First-principles data

DLPNO-CCSD(T)/CBS//B3LYP-D4 plus ωB97M-V/SMD solvation run on aqueous reaction of HF with B(OH)2-OSi(OH)3 (a model cluster for borosilicate glass) that breaks the B–O bond, 1 explicit waters beyond the reactants, c(etchant) = 1 mol/L, associative (remark: this method missed its lab check) finished: Δ‡G at 25 °C (greatest increase from the reactants or any preceding local minimum) = 75.0 kJ mol⁻¹, log10 k (Eyring, per bond, k in s⁻¹, 25 °C, 1 M etchant) = -0.3
PW6B95-D3(BJ)//ωB97X-D3(BJ) run on homogeneous gas-phase protolytic reaction between MoH(O)2I and H2 producing MoH2(O)2 and HI (remark: the same calculation in ωB97M-V missed its lab check on transition metals' reaction enthalpies) finished: ΔrH(298 K) = 142.2 kJ mol⁻¹
r²SCAN on HSE06 geometries run on α-aluminium oxide, point defect Os_Al, charge -2, spin 1/2, about C1 symmetry, nucleus: O with 3 Al at 1.74 to 1.89 Å and 1 Os at 2.39 Å, 2.39 Å from the atom with the most spin (remark: this charge is never the stable one; in a test radical the isotropic part was over 25% off the all-electron value) finished: ¹⁷O hyperfine coupling (Axx + Ayy + Azz)/3 = -158 MHz, uniaxial hyperfine constant b of the oxygen-17 nucleus (A∥ = a + 2b) = -21.3 MHz
HSE06 run on aluminium nitride, nearest-neighbor C_N–Li_Al pair, charge -2, spin 1/2, about C3v symmetry, nucleus: Al with 4 N at 1.87 to 1.90 Å, 4.25 Å from the atom with the most spin, mean of 6 alike finished: ²⁷Al nuclear quadrupole coupling constant (NQCC) = 2.21 MHz, electric field gradient asymmetry parameter = 0.88, N↑ − N↓ in the atom's Voronoi cell = 0.002 electrons, spin-up minus spin-down p occupation in the atom's PAW sphere = 0.001 electrons
RPBE//r²SCAN+rVV10 run on GaF3(01-12) with one added GaF3 unit, ligand transfer F* + Hacac → acac* + HF, which hands acac to the added Ga atom (originally bonded to 6 F), 2.01 nm² supercell (remark: r2SCAN+rVV10 missed its lab check on barriers; a bond has opened before the start, over an unknown barrier; a higher saddle may lie on the way; the barrier may be largely the molecule's release from another site) finished: energy barrier from the adsorbed state = 0.87 eV, transition-state energy relative to the separated reactants = 0.15 eV, reverse barrier from the adsorbed products = 0.30 eV
PBEsol run on CuAu-I ordered InGaAs2 [P-4m2], interstitial Pd, an ordered alloy, in the lowest form on its migration path (remark: a rival form or path lies close; not checked against measurements) finished: relaxation volume of the defect with charge 0 = 6.5 Å³
RPBE//rev-vdW-DF2 run on splitting of surface-bound CH4 into surface-bound CH3 and one hydrogen adatom on the molybdenum/silicon-terminated (110) face of tetragonal MoSi2 finished: ETS relative to the gas-phase reactant = 1.20 eV
LC-ωPBE-D3(BJ)/SMD//B3LYP-D4 run on HF2⁻ attack on an In(OH)F(H2O)-NHIn(OH)2(H2O) cluster representing InN with In–N bond rupture in aqueous medium, 3 additional explicit H₂O, etchant at 1 mol L⁻¹, path starting with binding of the new group at the metal center (remark: this method missed its lab check; includes the metal's uptake of water; the metal may hold too few waters; forms with a further bridge, which can be much lower, were left out) finished: reactant-complex free energy at 25 °C, referenced to the free reactants = -39.6 kJ mol⁻¹, Gibbs free energy of the first transition state (In-F bond formation and In-O bond cleavage) relative to the separated reactants at 25 °C = -9.9 kJ mol⁻¹